Calculated properties

α-cristobalite SiO2(101) with 4.9 single silanols per nm², O atom (in C6H19BHfN3O2; bonded to H and B; accepting an H bond from O) of the adsorbed product of the step B-O-H* + Hf(NMe2)4 → B-O-Hf(NMe2)3* + HNMe2 (earlier: BCl3 binds at O-H and loses Cl as HCl, then H2O replaces the grafted group's Cl with OH, releasing HCl (twice)), coverage 0.61 per nm² by HSE06 ΔSCF on r²SCAN+rVV10 geometries (remark: not checked against measurements; the product may have lower forms) => O 1s chemical shift referenced to the oxygen atom bonded to 2 H in the free H2O molecule -1.06 eV
SiO2/Si(001) interface, O atom (bonded to 2 Si at 1.63 Å with an angle of 127°; 2.7 Å from the defect's centre; 2.9 Å into the amorphous SiO2 from the interface) at a Si dangling bond (backed by three Si, a model of the Pb1 centre) with added OH (charge 0; 0.5 Å into the amorphous SiO2 from the interface) in a stack by HSE06 ΔSCF (remark: atoms' shifts narrowly missed their lab check; one small model of the interface) => O 1s CLS vs. mean BE inside defect-free a-SiO2 0.05 eV
In-Ga-Zn oxide (amorphous, 3:1:2 metal atomic ratio), O atom (of a hydroxyl; neighbours In at 2.17 Å (which has 6 O), In at 2.27 Å (5 O); H at 0.966 Å; 0.97 Å from the defect) at an O vacancy holding two H (charge +2; as one H on metal and a hydroxyl; the missing O was bonded to 2 In and 1 Ga; nearest metals Ga at 1.8 Å, In at 2.2 Å, In at 2.4 Å, Ga at 3.4 Å and Zn at 3.5 Å) by LAK ΔSCF on r²SCAN geometries (remark: a learned potential made the glass; without the cell's charged background, about 0.2 eV higher per unit of positive charge) => O 1s core-level binding energy shift relative to the O average in the defect-free film 1.43 eV
rutile SnO2 [P42/mnm], In on Sn's site next to a vacancy of O, charge +1, atom: O with 2 Sn at 1.99 to 2.12 Å and 1 In at 2.09 Å, 2.1 Å from the defect by HSE06 ΔSCF on r²SCAN geometries (remark: such values missed their lab check) => O 1s core-level shift relative to the perfect crystal 0.54 eV
stack of HfO2 (monoclinic, (010) orientation) between TiN(001) electrodes with its oxygen content raised by 7.5 atoms/nm², O atom (bonded to 2 Ti at 1.93 to 2.14 Å and 2 Hf at 2.13 to 2.46 Å; 4.6 Å from the defect's centre; 1.9 Å into the monoclinic HfO2(010) from the electrode's outer plane) at an O vacancy (2.1 Å into the monoclinic HfO2(010) from the electrode's outer plane) in a stack by r²SCAN ΔSCF (remark: atoms' shifts narrowly missed their lab check; one small model of the interface; includes a wider rearrangement of the stack; the shift's zero is unsure by a few tenths of an eV) => O 1s BE shift (zero at the mean line of defect-free monoclinic HfO2(010), 3–5.5 Å from the metal) -0.31 eV
Si0.5Ge0.5(100)-(2×1), with one H on each dimer atom, O atom (bonded to O, and to Si of the surface; one of 2 alike) of intact adsorbed O3, coverage 0.82 per nm² by r²SCAN ΔSCF on r²SCAN+rVV10 geometries (remark: not checked against measurements; one random arrangement of the alloy; at best metastable, as a reacted form is lower; a bond of the surface opens; less sure, as electrons probably drifted into a level that the hole pulls down) => O 1s XPS chemical shift referenced to the O-bonded O atom of gas-phase O3 -4.78 eV, O 1s binding-energy shift due to final-state effects (relative to O bonded to O in O3 gas) -3.10 eV
In-Ga-Zn oxide (amorphous, 1:1:2 metal atomic ratio), O atom (of a hydroxyl; neighbours Zn at 2.00 Å (which has 4 O), Zn at 2.04 Å (4 O), In at 2.39 Å (6 O); H at 0.967 Å; 0.97 Å from the defect) at an O vacancy holding two H (charge +2; as one H on metal and a hydroxyl; the missing O was bonded to 2 In and 2 Zn; nearest metals In at 2.0 Å, Zn at 2.5 Å, In at 2.8 Å, Zn at 3.1 Å and Zn at 3.5 Å) by LAK ΔSCF on r²SCAN geometries (remark: a learned potential made the glass; without the cell's charged background, about 0.2 eV higher per unit of positive charge) => O 1s core-level binding energy shift relative to the O average in the defect-free film 2.14 eV
amorphous InGaZnO4 (cooled at 270 K/ps), O atom (neighbours Ga at 1.86 Å (which has 4 O), Zn at 2.05 Å (5 O), Ga at 2.06 Å (3 O), In at 2.36 Å (5 O); 2.63 Å from the defect) at an O vacancy (charge 0; the missing O was bonded to 2 In, 1 Ga and 1 Zn; nearest metals Ga at 1.5 Å, Zn at 2.2 Å, In at 2.3 Å, In at 2.8 Å and Ga at 3.3 Å) by r²SCAN ΔSCF (remark: not checked against measurements; a learned potential made the glass) => O 1s core-level binding energy shift relative to the O average in the defect-free film 0.01 eV
clean CoSi2(111) surface with Si–Co–Si trilayer termination, O atom (bonded to C; one of 5 alike) of intact adsorbed Mo(CO)6, 0.91 nm⁻² coverage by RPBE ΔSCF on r²SCAN+rVV10 geometries (remark: not checked against measurements; at best metastable, as a reacted form is lower) => core-level shift (CLS) of O 1s, after addition of the surface's pre-adsorption work function, with respect to O bound to C in the free hexacarbonylmolybdenum(0) molecule -1.30 eV
bare Ru(0001) slab, O atom (in C2H3O; bonded to C, and to Ru of the surface) of reacted MeCHO (split into C2H3O (on Ru) and H (on Ru)), 0.99 nm⁻² coverage by r²SCAN ΔSCF on r²SCAN+rVV10 geometries (remark: not checked against measurements; other products may be lower) => core-level O 1s binding-energy shift (relative to O bonded to C in gaseous MeCHO, after adding the adsorbate-free surface's work function) -2.53 eV, initial-state part of the O 1s shift (relative to O bonded to C in gaseous MeCHO, after adding the adsorbate-free surface's work function) 1.75 eV, final-state (screening) part of the O 1s shift (relative to O bonded to C in gaseous MeCHO, after adding the adsorbate-free surface's work function) -4.28 eV
amorphous In-Zn mixed oxide with a molar In-to-Zn ratio of 1:1, O atom (neighbours Zn at 1.95 Å (which has 4 O), Zn at 2.04 Å (4 O), In at 2.21 Å (5 O), In at 2.23 Å (6 O)), melt-quench model no. 3, without defects by r²SCAN ΔSCF (remark: not checked against measurements; a learned potential made the glass) => O 1s core-level binding energy shift relative to the O average in the defect-free film -0.16 eV
amorphous Ga-Zn mixed oxide with a molar Ga-to-Zn ratio of 5:1, O atom (neighbours Ga at 1.88 Å (which has 4 O), Ga at 1.91 Å (6 O), Zn at 1.94 Å (4 O); 2.53 Å from the defect) at interstitial H (charge -1; as H on metal; nearest metals Ga at 1.5 Å, Ga at 2.0 Å, Ga at 3.2 Å, Zn at 3.3 Å and Ga at 3.6 Å) by r²SCAN ΔSCF (remark: not checked against measurements; a learned potential made the glass; usually not the lowest form at this charge; includes a lasting rearrangement of the glass; without the cell's charged background, about 0.2 eV higher per unit of positive charge) => O 1s core-level binding energy shift relative to the O average in the defect-free film -0.88 eV
monoclinic ZrO2 [P21/c], Li on Zr's site, charge -3, atom: O with 2 Zr at 1.97 to 2.05 Å and 1 Li at 2.02 Å, 2.0 Å from the defect by r²SCAN ΔSCF (remark: such values missed their lab check) => O 1s core-level shift relative to the same site in the perfect crystal -1.14 eV, O 1s core-level binding energy shift relative to the average over O sites in the perfect crystal -1.36 eV, O 1s BE shift due to initial-state effects, relative to the same lattice site in the pristine bulk -1.12 eV, core-hole screening component of the oxygen 1s XPS chemical shift vs. the same crystallographic site in the defect-free crystal -0.02 eV
amorphous In-Zn mixed oxide with a molar In-to-Zn ratio of 1:5, O atom (neighbours Zn at 1.94 Å (which has 4 O), Zn at 2.00 Å (4 O), Zn at 2.09 Å (5 O), In at 2.17 Å (5 O)), melt-quench model no. 2, without defects by r²SCAN ΔSCF (remark: not checked against measurements; a learned potential made the glass) => O 1s core-level binding energy shift relative to the O average in the defect-free film 0.16 eV
amorphous Al2O3 on an amorphous InGaZn4O7 substrate, O atom (bonded to 1 Ga at 1.87 Å and 3 Zn at 1.94 to 2.12 Å; 2.2 Å into the amorphous InGaZn4O7 from the interface) in a stack by r²SCAN ΔSCF on HSE06 geometries (remark: atoms' shifts narrowly missed their lab check; one small model of the interface) => ΔEB(O 1s) referenced to the average line position inside the a-InGaZn4O7 layer 0.18 eV
amorphous Al2O3 on an amorphous InGaZnO4 substrate, O atom (bonded to 1 H at 0.98 Å, 1 Ga at 1.88 Å and 1 Zn at 2.02 Å; bonded to the added H; 2.2 Å into the amorphous InGaZnO4 from the interface) at Si on Ga's site with added H (charge +2; 2.2 Å into the amorphous InGaZnO4 from the interface) in a stack by PBEsol ΔSCF on HSE06 geometries (remark: atoms' shifts narrowly missed their lab check; one small model of the interface; includes a wider rearrangement of the stack) => ΔBE (O 1s, same atom, with defect minus without) 1.64 eV, initial-state part of the defect-induced O 1s BE shift (same atom, with vs. without the defect) 0.91 eV, screening part of the defect-induced O 1s core-level shift (same atom, with vs. without the defect) 0.73 eV